First-principles data

1. Cl⁻ formation from gaseous WCl5(OH) by electron-induced ion-pair dissociation, leaving WCl4(OH)⁺: CCSD(T)//ωB97X-D3(BJ) (remark: not checked against measurements; some of this molecule's thresholds have a large triples correction) 0 K thermochemical limit for the reaction 6.91 eV